Simulation summary

## LuTaN2O [Pmc21], neutral N vacancy (site 1 of 3), 40-atom cell, from the pure elements
r2SCAN+D3(BJ)+SOC results
remark: doubtful: it includes the strain energy of another functional's geometry
E_f: 3.9 eV

## In2TaNbN4 [P-6m2], neutral In vacancy, 32-atom cell, from the pure elements
DFT (PBEsol) results
E_f: -1.1 eV

## triclinic In3AsSb2 [P1], neutral arsenic-site vacancy, 36 atoms per supercell, pure elements as reference
HSE06 hybrid DFT results
remark: doubtful: it includes the strain energy of another functional's geometry
E_f: 0.1 eV

## rhombohedral SnGe13 [R3m], neutral hydrogen at an interstitial site, 42-atom supercell, Sn-rich conditions
DFT-LDA results
remark: doubtful: it includes the strain energy of another functional's geometry
E_f: 1.2 eV

## monoclinic Pt3YP [Pm], neutral platinum-site vacancy (9-fold site), 30 atoms per supercell, pure elements as reference
r2SCAN+SOC results
remark: doubtful: it includes the strain energy of another functional's geometry
E_f: 1.7 eV

## hexagonal InPd6Sb [P-6m2], neutral palladium-site vacancy (site 1 of 2), 24 atoms per supercell, pure elements as reference
DFT (PBEsol) results
E_f: 1.1 eV

## triclinic Hg5CdTe6 [P1], neutral mercury on the tellurium site (site 6 of 6), 24 atoms per supercell, pure elements as reference
rVV10 results
remark: doubtful: it includes the strain energy of another functional's geometry
E_f: 1.1 eV

## trigonal PtSeTe [P-3m1], neutral tellurium interstitial, 24 atoms per supercell, pure elements as reference
r2SCAN+rVV10 results
remark: doubtful: it includes the strain energy of another functional's geometry
E_f: 3.0 eV

## triclinic La6As2P3Se [P-1], neutral arsenic on the phosphorus site (site 2 of 2), 36 atoms per supercell, pure elements as reference
r2SCAN meta-GGA results
E_f: 0.0 eV

## orthorhombic MoNbTa6 [Cmmm], neutral niobium on the tantalum site (next to 8 Ta), 32 atoms per supercell, pure elements as reference
DFT (PBEsol) results
E_f: 0.0 eV

## tetragonal SnGa4Zn3Ba2 [P-4m2], neutral barium interstitial, 30 atoms per supercell, pure elements as reference
r2SCAN+SOC results
remark: doubtful: it includes the strain energy of another functional's geometry
E_f: 2.6 eV

## GeSi4O10 [F222], neutral Ge-on-Si antisite, 30-atom cell, from the pure elements
r2SCAN+rVV10 results
remark: doubtful: it includes the strain energy of another functional's geometry
E_f: 3.9 eV

## VPt12Au3 [P4/mmm], neutral Pt vacancy (site 1 of 5), 32-atom cell, from the pure elements
DFT (PBEsol) results
E_f: 1.7 eV

## cubic CrMoV2 [Fm-3m], neutral vanadium on the molybdenum site, 32 atoms per supercell, pure elements as reference
DFT-LDA results
remark: doubtful: it includes the strain energy of another functional's geometry
E_f: 0.3 eV

## tetragonal ZnCu3Ca2Ge4 [P-4m2], neutral germanium-site vacancy (site 3 of 3), 30 atoms per supercell, pure elements as reference
PET-OMat-S (machine-learned potential) results
E_f: 1.6 eV

## triclinic Ti2ZrHf3N6 [P1], neutral nitrogen-site vacancy (next to 2 Hf, 2 Ti and 2 Zr), 36 atoms per supercell, pure elements as reference
HSE06 hybrid DFT results
remark: doubtful: it includes the strain energy of another functional's geometry
E_f: 3.2 eV

## tetragonal AuNi3La2As4 [P-4m2], neutral hydrogen at an interstitial site, 30 atoms per supercell, pure elements as reference
HSE06 hybrid DFT results
remark: doubtful: it includes the strain energy of another functional's geometry
E_f: 0.5 eV

## TaNb5C3 [R3], neutral Nb vacancy (site 3 of 3), 36-atom cell, from the pure elements
DFT (PBEsol) results
E_f: 5.2 eV

## tetragonal In5CuY [P4/mmm], neutral yttrium interstitial, 28 atoms per supercell, pure elements as reference
r2SCAN meta-GGA results
E_f: -0.6 eV

## C15 ZrFe2 [Fd-3m], neutral Fe vacancy, 24-atom cell, Fe-rich
r2SCAN meta-GGA results
E_f: 3.0 eV

## triclinic In2CdSeTe3 [P1], neutral indium-site vacancy (site 1 of 2), 35 atoms per supercell, pure elements as reference
HSE06 hybrid DFT results
remark: doubtful: it includes the strain energy of another functional's geometry
E_f: 3.6 eV

## Ca2Au3InAl4 [P-4m2], neutral In interstitial, 30-atom cell, from the pure elements
BEEF-vdW results
remark: doubtful: it includes the strain energy of another functional's geometry
E_f: 2.0 eV

## CaMg8Al4 [C2/m], neutral Mg interstitial, 26-atom cell, from the pure elements
r2SCAN meta-GGA results
E_f: 2.0 eV

## rhombohedral TiHfN2 [R-3m], neutral hafnium-site vacancy, 28 atoms per supercell, pure elements as reference
r2SCAN+SOC results
E_f: 1.7 eV